Computed values

| crystal | space group | system | theory | remark | carbon-13 contact hyperfine coupling [MHz] | dipolar ¹³C hyperfine coupling constant T (A∥ = a$_{iso}$ + 2T) [MHz] | integrated spin magnetization in the atom's Voronoi volume [electrons] | s contribution to the site's PAW-sphere spin magnetisation [electrons] | N$_p$↑ − N$_p$↓ in the atom's PAW sphere [electrons] |
|---|---|---|---|---|---|---|---|---|---|
| 3C-SiC | F-43m | B on C's site, 3C polytype, charge +1, spin 1, about C3v symmetry, nucleus: C with 4 Si at 1.88 to 1.90 Å, 3.09 Å from the atom with the most spin, mean of 6 alike | HSE06 | the ground state is unsure | 6.08 | 4.04 | 0.081 | 0.003 | 0.049 |